r2SCAN with HSE06 band edges predicts that the Ti self-interstitial in cubic Zn2Ti3O8 (remark: further charges may be stable) has a transition level below conduction band (+2/+1) of 0.18 eV.

r2SCAN with HSE06 band edges predicts that the Ba self-interstitial in orthorhombic perovskite BaTiO3 (remark: By its imaginary polar vibration the perfect crystal would distort at 0 K, and these numbers are for the undistorted form) has a transition level below conduction band (+2/+1) of 0.25 eV.

r2SCAN with HSE06 band edges predicts that a Hf antisite on the Ba site in Ba3HfF10 (Cmcm) (on the 4c site with fractional coordinates (0, 0.11, 0.25)) has a transition level below conduction band (-1/-2) of 0.71 eV.

r2SCAN with HSE06 band edges gives V on Rh's site in Sr2RhTaO6 (I4/m) a transition level below conduction band (0/-1) of 0.37 eV.

HSE06 gives W on Ge's site in amorphous GeO2 (mean over sites) (remark: this method failed its lab check; a learned potential made the glass) a transition level below conduction band (0/-1) of 0.23 eV.

DD-RSH-CAM gives the Ti self-interstitial in layered perovskite Sr2TiO4 a transition level below conduction band (+4/+3) of 0.48 eV.

DD-RSH-CAM predicts that interstitial Mg in anatase TiO2 (remark: further charges may be stable; this method failed its lab check on such levels) has a transition level below conduction band (+2/+1) of 0.42 eV.

r2SCAN with HSE06 band edges gives an O vacancy in ordered Cd0.5Zn0.5O (Pna21) (site 4a: 0.06 0.61 0.36) (remark: further charges may be stable) a transition level below conduction band (+2/0) of 0.27 eV.